First-principles data

With MACE-MPA-0 (machine-learned potential), we obtain for PtNiGeSi [Pm] (-0.5% biaxial strain in the (010) plane) an energy relative to the unstrained cell of 0.341 meV/atom and a mean in-plane stress, positive in tension of -0.759 GPa.

Calculations on hexagonal boron nitride (+1.5% strain applied along the [1-100] axis) with GFN1-xTB (tight binding) yield an energy relative to the unstrained cell of 4.888 meV/atom and a uniaxial stress, positive in tension of 11.31 GPa.

Calculations on ordered BaS₀.₅Te₀.₅ [R-3m] (biaxially strained by +1.5% in the (0001) plane, cell otherwise fixed) with DFT (PBEsol) yield an energy relative to the unstrained cell of 3.984 meV/atom and a mean in-plane stress, positive in tension of 1.210 GPa.

Calculations on ThCr2B6 [Immm] (-3% uniaxial strain along [001], other dimensions held) with SevenNet-l3i5 (machine-learned potential) yield an energy relative to the unstrained cell of 13.06 meV/atom and a uniaxial stress, positive in tension of -15.09 GPa.